sapphire (Al2O3), (Si_Al–Ga_Al) defect complex, charge 0, spin 1/2, about C3 symmetry, nucleus: O with 1 Si at 1.81 Å and 2 Al at 1.83 to 1.88 Å, 2.36 Å from the atom with the most spin, mean of 3 alike by DD-PBE0 on HSE06 geometries (remark: this charge is never the stable one) → isotropic ¹⁷O hyperfine constant A_iso -45.7 MHz, ¹⁷O anisotropic hfi parameter (A∥ − a)/2 -5.13 MHz, eQV_zz/h at the ¹⁷O nucleus 3.78 MHz, spin density integrated over the atom's Voronoi cell 0.038 electrons
monoclinic ZrO2 [P21/c], (V_O–Ge_Zr) defect complex, charge -1, spin 1/2, on the O site with 3 Zr at a mean 2.09 Å, about C1 symmetry, nucleus: O with 1 Ge at 1.88 Å and 2 Zr at 2.05 to 2.16 Å, 1.88 Å from the atom with the most spin by r2SCAN on HSE06 geometries (remark: in a test radical the isotropic part was over 25% off the all-electron value) → isotropic ¹⁷O hyperfine constant A_iso -21.0 MHz, ¹⁷O anisotropic hfi parameter (A∥ − a)/2 -5.71 MHz
polar orthorhombic HfO2 [Pca21], (N_O–N_O) defect complex, charge +1, spin 1/2, on the O site with 3 Hf at a mean 2.10 Å and the O site with 3 Hf at a mean 2.10 Å, about C1 symmetry, nucleus: O with 4 Hf at 2.14 to 2.25 Å, 3.0 Å from the atom with the most spin by PBEsol on HSE06 geometries (remark: the electron may be partly the host's own) → isotropic ¹⁷O hyperfine constant A_iso -4.13 MHz, ¹⁷O anisotropic hfi parameter (A∥ − a)/2 -1.36 MHz, eQV_zz/h at the ¹⁷O nucleus -1.16 MHz, spin density integrated over the atom's Voronoi cell 0.010 electrons
alpha-quartz SiO2, (O_i–S_O) defect complex, charge +1, spin 1/2, about C1 symmetry, nucleus: O with 2 Si at 1.61 to 1.62 Å, 3.2 Å from the atom with the most spin by PBEsol on HSE06 geometries → isotropic ¹⁷O hyperfine constant A_iso -7.15 MHz, ¹⁷O anisotropic hfi parameter (A∥ − a)/2 -2.48 MHz, eQV_zz/h at the ¹⁷O nucleus -5.05 MHz, spin density integrated over the atom's Voronoi cell 0.019 electrons